[r²SCAN] Ba2Ag5Zn3 (space group P-4m2, tetragonal): volume-normalised absorption cross-section of a small spherical particle in water over 400–700 nm = 25 μm²/μm³, volume-normalised absorption cross-section of a small spherical particle in water over 700–1350 nm = 4.5 μm²/μm³
[r²SCAN] Y3In2Al2 (space group C2/m, monoclinic): volume-normalised absorption cross-section of a small spherical particle in water over 400–700 nm = 18 μm²/μm³, volume-normalised absorption cross-section of a small spherical particle in water over 700–1350 nm = 6.6 μm²/μm³
[r²SCAN] Y2RhGeSi (space group C2/m, monoclinic): volume-normalised absorption cross-section of a small spherical particle in water over 400–700 nm = 16 μm²/μm³, volume-normalised absorption cross-section of a small spherical particle in water over 700–1350 nm = 6.5 μm²/μm³
[r²SCAN] CaScAs (space group I4/mmm, tetragonal): volume-normalised absorption cross-section of a small spherical particle in water over 400–700 nm = 8.3 μm²/μm³, volume-normalised absorption cross-section of a small spherical particle in water over 700–1350 nm = 9.4 μm²/μm³
[r²SCAN] VNiPt2 (space group Pmmn, orthorhombic): volume-normalised absorption cross-section of a small spherical particle in water over 400–700 nm = 7.3 μm²/μm³, volume-normalised absorption cross-section of a small spherical particle in water over 700–1350 nm = 2.2 μm²/μm³
[r²SCAN] Zr2Ti (space group Cmcm, orthorhombic): volume-normalised absorption cross-section of a small spherical particle in water over 400–700 nm = 12 μm²/μm³, volume-normalised absorption cross-section of a small spherical particle in water over 700–1350 nm = 3.8 μm²/μm³
[r²SCAN] TbAuAl (space group Pnma): volume-normalised absorption cross-section of a small spherical particle in water over 400–700 nm = 22 μm²/μm³, volume-normalised absorption cross-section of a small spherical particle in water over 700–1350 nm = 5.6 μm²/μm³
[r²SCAN] Sc4Ru2RhSn (space group R-3m, rhombohedral): volume-normalised absorption cross-section of a small spherical particle in water over 400–700 nm = 16 μm²/μm³, volume-normalised absorption cross-section of a small spherical particle in water over 700–1350 nm = 5.9 μm²/μm³